{"formula": "SiGe", "sg": "C2/m", "case": "(001) surface, 6.7 Å film, hydrogen-capped", "xc": "HSE06@PBE", "remark": "doubtful: the cell's symmetry or starting geometry may have kept it from a lower structure", "VBM depth below vacuum [eV]": 5.49}
{"formula": "trigonal ZnCd5S4Te2", "sg": "P3m1", "case": "v_S^0 (site 3 of 4), 36-atom cell", "xc": "PBEsol", "calculated E_LUMO − E_HOMO [eV]": 0.000}
{"formula": "TiNbNi", "sg": "Ima2", "case": "(010) surface, 12.1 Å film", "xc": "PET-OMat-S (machine-learned potential)", "γ_surf [J/m^2]": 2.09}
{"formula": "monoclinic mercury indium lead chloride (HgIn2PbCl4)", "sg": "C2/m", "xc": "GAM", "remark": "doubtful: it includes the strain energy of another functional's geometry", "ΔHf [eV per atom]": -0.91}
{"formula": "rhombohedral B4PAsSb2", "sg": "R3m", "case": "(11-20) surface, 8.7 Å film", "xc": "LDA", "electron affinity χ [eV]": 4.85}
{"formula": "monoclinic Al3In3As4Sb2", "sg": "Cm", "case": "v_As^0 (site 4 of 4), 36-atom cell", "xc": "AM05", "calculated E_LUMO − E_HOMO [eV]": 0.000}
{"formula": "Cu3Au-type Cu3Pt", "case": "(311) surface, 4.4 Å film", "xc": "r2SCAN", "average nearest-neighbor distance ⟨dNN⟩ [Å]": 2.476, "film thickness measured between the outermost atomic centers [Å]": 3.212, "shortest interatomic contact [Å]": 2.461}
{"formula": "tetragonal intermetallic Sr2Zn4GaSn3", "sg": "P-4m2", "case": "In_Sn (4-fold site), 1 in 12", "xc": "HSE12", "average DOS within approximately ±0.4 eV of the Fermi level [states/eV per atom]": 0.205}
{"formula": "Sc3In3Ga2N8", "sg": "Cm", "case": "neutral N vacancy (site 5 of 8), 48-atom cell, from the pure elements", "xc": "r²SCAN+D3(BJ)+SOC", "remark": "doubtful: it includes the strain energy of another functional's geometry", "E_f [eV]": 2.90}
{"formula": "hexagonal intermetallic Ag2PdSn", "sg": "P-6m2", "case": "In_Pd, 1 in 9", "xc": "r²SCAN+SOC", "remark": "doubtful", "average DOS within approximately ±0.4 eV of the Fermi level [states/eV per atom]": 0.431}
{"formula": "ZrWSi", "sg": "Pnma", "case": "(100) surface, 10.4 Å film", "xc": "HSE06", "work function [eV]": 3.06}
{"formula": "tetragonal intermetallic MgPt5Zn4", "sg": "P4/mmm", "case": "(110) surface, 8.1 Å film", "xc": "r2SCAN", "γ_surf [J/m^2]": 1.74}
{"formula": "AgBiTe2", "sg": "R-3m", "case": "P substituting for Te, 1 in 14", "xc": "N12", "substitution energy E_sub [eV]": 0.85}
{"formula": "orthorhombic intermetallic HfTi3Ga2", "sg": "Pmc2_1", "case": "(110) surface, 9.5 Å film", "xc": "HSE06", "remark": "doubtful: it includes the strain energy of another functional's geometry", "γ_surf [J/m^2]": 2.11}
{"formula": "tetragonal intermetallic Ta2Ru", "sg": "P4/mmm", "xc": "r2SCAN", "a [Å]": 3.193, "c-axis lattice parameter [Å]": 9.684, "ρ_calc [g/cm³]": 15.57, "average nearest-neighbor distance ⟨dNN⟩ [Å]": 2.762, "shortest interatomic contact [Å]": 2.727}
{"formula": "tetragonal intermetallic MnCoPdNi", "sg": "P4_2/mmc", "case": "Mn_Co^0, 32-atom cell, from the pure elements", "xc": "rVV10", "remark": "doubtful: it includes the strain energy of another functional's geometry", "E_f [eV]": 0.30}
{"formula": "In2GaTeSe2", "case": "neutral Ga vacancy (next to 1 In and 3 Te) in a sheet, 36-atom cell", "xc": "PBEsol", "remark": "doubtful", "total spin moment ms of the cell [Bohr magnetons]": 0.500, "largest single-site spin moment (m_max) [Bohr magnetons]": 0.155}
{"formula": "monoclinic lanthanum aluminum germanide (La8Al2Ge)", "sg": "C2/m", "case": "(001) surface, 13.4 Å film", "xc": "PBEsol", "γ_surf [J/m^2]": 0.95}
{"formula": "monoclinic ruthenium platinum nickel silicide (RuPt4NiSi4)", "sg": "Pm", "xc": "PBEsol", "mean atomic volume [Å³/atom]": 14.1}
{"formula": "tetragonal lanthanum nickel phosphide (La2Ni4P3)", "sg": "I-4m2", "case": "(100) surface, 7.9 Å film", "xc": "r2SCAN", "γ_surf [J/m^2]": 1.51}
{"formula": "orthorhombic tantalum oxide (Ta2O5)", "sg": "Cmmm", "case": "K_i^0, 28-atom cell, from the pure elements", "xc": "PBEsol", "E_f [eV]": -1.31}
{"formula": "monoclinic Al6AsP5", "sg": "Cm", "xc": "PBEsol", "ΔHf [eV per atom]": -0.55}
{"formula": "trigonal cesium indium vanadium chloride (CsInVCl6)", "sg": "P312", "case": "(11-20) surface, 6.5 Å film", "xc": "PBEsol", "remark": "not the ground state", "VBM depth below vacuum [eV]": 4.45}
{"formula": "cubic intermetallic Sr2MgZn", "sg": "Fm-3m", "case": "(110) surface, 11.2 Å film", "xc": "TM", "work function [eV]": 2.86}